First-principles data

ordered Zr0.5Ti0.5Te2 (P2/m), sheet, 3 layers thick by LDA (VWN) => calculated energy band gap 0.00 eV
LaPb2Sn (P4/mmm) by r²SCAN => bulk modulus B 54 GPa
ordered Zr0.5Ti0.5Si (100) (Pmn21), t_film = 3.7 Å by rev-vdW-DF2 => WF 4.22 eV
CSi3Sn2 (P321) by PBEsol+D3(BJ) => alloy formation enthalpy from the P-6m2 parent compounds SiSn and SiC 86.28 meV atom⁻¹
wurtzite indium antimonide (11-20), t_film = 11.4 Å by WC => electron affinity (EA) 3.82 eV [lab value: InSb (F-43m): electron affinity 4.72 eV]
Pb4HfZrTi2O12 (I4mm) by SevenNet-l3i5 (machine-learned potential) => polycrystalline shear modulus in the Voigt-Reuss-Hill approximation 36.00 GPa, Hill-averaged Young's modulus 95.26 GPa, maximum zone-centre phonon frequency ω_max of the modelled cell 802.4 1/cm, alloy formation enthalpy from the P4mm parent compounds Pb2ZrTiO6 and Pb2HfTiO6 0.436 meV atom⁻¹, ν_VRH 0.323, polycrystalline longitudinal sound velocity 4.114 km/s
Nowotny–Juza AsCdLi by PBE+D3(BJ)+U (remark: doubtful: so small a gap may close between the k-points) => calculated energy band gap 0.07 eV
Nb (Im-3m), (001) surface, 4.9 Å film by WC (remark: doubtful: it includes the strain energy of another functional's geometry) => surface energy γ 2.47 J/m2 [lab value: Nb (Im-3m): mean surface energy 2.1 J/m² (high temperature, near melting point)]
Fe6GeLiSi3 (R3m) by PW91 => calculated energy band gap 0.00 eV
ZnIn2S4 (zinc indium sulfide), sheet by PW91 (remark: doubtful) => WF 6.57 eV
KInTe2 (I4/mcm) by PBEsol+D3(BJ) => ΔE_f -0.68 eV atom⁻¹
211 MAX phase AlCNb2 by MACE-MPA-0 (machine-learned potential) => ΔE_f -0.57 eV atom⁻¹
Sn2SiGe7C10 (C2) by GGA-PBE => alloy formation enthalpy from the I-4m2 parent compounds SnSi4C5 and SnGe4C5 2.665 meV atom⁻¹
Al3NPSb (Cm) by r²SCAN+D3(BJ) (remark: doubtful: it includes the strain energy of another functional's geometry) => ΔE_f -0.59 eV atom⁻¹
As7Fe3NiSb (Pm) by GGA-PBE => magnetic moment 0.08 μB per atom
Al2As5Ga2In (R3m) by LDA => polycrystalline shear modulus in the Voigt-Reuss-Hill approximation 38.94 GPa, Hill-averaged Young's modulus 98.75 GPa, elastic stiffness constant C11 129.0 GPa, elastic stiffness constant C12 44.36 GPa, elastic stiffness constant C13 37.43 GPa
K2PdF4 (potassium tetrafluoropalladate(II)) (I4/mmm), (001) face, t_film = 12.8 Å by GGA-PBEsol => average distance from each atom to its closest neighbor 2.258 angstrom, film thickness t from the outermost nuclear positions 10.53 angstrom, separation of the closest pair of atoms 2.053 angstrom
Ge6NbTa2 (001) (C222), t_film = 20.4 Å by GGA-PBE => WF 4.37 eV
ordered Ga0.2Al0.8Sb (100) (Imm2), t_film = 8.7 Å by r²SCAN => ionization potential 5.04 eV
AlGaInO6Sc (Cm) by GGA-PBEsol => electron effective mass m* 0.33 m_0
Ge3Pt2 (Pnma) by GGA-PBEsol => ΔE_f -0.45 eV atom⁻¹
MoTe2 (molybdenum ditelluride), neutral vacancy on the Te sublattice (V_Te) in a sheet, calculated in a cell of 36 atoms by GGA-PBEsol => geometric thickness (center to center of the outermost atoms) 3.804 angstrom, average outward displacement of the defect's nearest neighbors -0.065 angstrom, max. displacement of host atoms 0.166 angstrom
InGa2AsSb2 (P3m1), Te substituting for Sb (next to 1 Ga and 3 In), 1 in 8 by rSCAN => D(E) averaged from about 0.4 eV below to about 0.4 eV above E_F 0.114 states/eV per atom
B3NP2 (100) (Imm2), t_film = 7.5 Å by LAK => calculated minimum direct energy gap 1.704 eV
wurtzite GaAs (P63mc), (10-10) surface, 6.9 Å film by GGA-PBEsol => electron affinity (EA) 3.94 eV [lab value: GaAs (F-43m): electron affinity 4.07 eV (p-type)]
MnTe2Zn, (10-10) film, approximately 11 Å thick, with S on the outermost Te sites by GGA-PBE => D(E) averaged from about 0.2 eV below to about 0.2 eV above E_F 0.475 states/eV per atom, electron spin polarization in an energy window around E_F 21.55 %
chalcopyrite MgSnAs2 (I-42d), (110) surface, 4.3 Å film by GGA-PBEsol => ionization potential 5.45 eV
Au3Li (Pm-3m) by GGA-PBE (remark: doubtful) => D(E) averaged from about 0.2 eV below to about 0.2 eV above E_F 0.257 states/eV per atom
BiSbSeTe2, sheet by HSE => calculated energy band gap 1.23 eV
beta-germanium nitride by LDA (remark: doubtful: it includes the strain energy of another functional's geometry) => ΔE_f -0.33 eV atom⁻¹ [lab value: Ge3N4 (phase not stated): formation enthalpy -61.9 kJ/mol (298 K)]
MgSiO3 (magnesium metasilicate) (C2/m) by MACE-MPA-0 (machine-learned potential) => bulk modulus B 170 GPa [lab value: MgSiO3 (perovskite (GdFeO3 type), Pnma): bulk modulus 246.4 GPa (Hill average)]
K4Na2Al2As3P (Cm) by PET-OMat-S (machine-learned potential) => cell volume per atom 27.5 Å^3/atom